Computed values

FeZn$_2$ [Cmcm], (0 1 0)-oriented surface, 13.9 Å film
functional: r2SCAN meta-GGA
remark: doubtful
electron work function: 4.19 eV

YRh$_4$Ge$_2$ [P4$_2$/mnm], (0 0 1)-oriented surface, 3.8 Å film
functional: HISS
electron work function: 4.59 eV

TiAuAl [I4mm], (1 1 0)-oriented surface, 8.3 Å film
functional: r2SCAN+rVV10
electron work function: 4.46 eV

Zr$_2$TiS$_6$, neutral vacancy on the sulfur sublattice (next to 2 Ti and 1 Zr) in a sheet, 27-atom cell
functional: DFT (PBEsol)
electron work function: 5.31 eV

VNi$_3$ [Pmmn], (1 0 0)-oriented surface, 6.1 Å film
functional: HSE12s
electron work function: 4.85 eV

Ta$_2$Rh$_3$ [Fdd2], (1 0 0)-oriented surface, 9.4 Å film
functional: DFT (PBEsol)
electron work function: 4.82 eV

LaNi$_2$SnP [P4/nmm], (1 0 0)-oriented surface, 4.3 Å film
functional: DFT-LDA
electron work function: 4.10 eV

Mo$_2$RhNi [I4/mmm], (1 0 0)-oriented surface, 7.5 Å film
functional: DFT (PBEsol)
electron work function: 4.47 eV

NbRuGe [P$\bar{6}$m2], (11$\bar{2}$0)-oriented surface, 8.5 Å film
functional: r2SCAN+D3(BJ)+SOC
electron work function: 4.39 eV

AgCuAl [P21/m], (010) surface, 6.6 Å film
functional: r2SCAN meta-GGA
remark: doubtful
electron work function: 4.57 eV

ScPtAgZn [F$\bar{4}$3m], (1 1 0)-oriented surface, 4.5 Å film
functional: DFT-LDA
electron work function: 3.86 eV

MgInSnBi [P4mm], (1 1 0)-oriented surface, 9.7 Å film
functional: HSE06 hybrid DFT
remark: doubtful: the cells may differ in a second way, such as a distortion that only some of them made, so their differences needn't come from the stated change
electron work function: 4.11 eV

FePtCu$_2$ [P4mm], (1 1 0)-oriented surface, 7.6 Å film
functional: DFT-LDA
electron work function: 5.07 eV

Sc$_2$CoAl$_3$ [P6$_3$/mmc], (10$\bar{1}$0)-oriented surface, 4.5 Å film
functional: DFT (PBEsol)
electron work function: 3.55 eV

TaRuO$_4$ [I4$_1$md], (1 1 0)-oriented surface, 7.2 Å film
functional: r2SCAN meta-GGA
electron work function: 6.19 eV

ZrPtZn2 [F-43m], (110) surface, 6.7 Å film
functional: r2SCAN+SOC
electron work function: 4.10 eV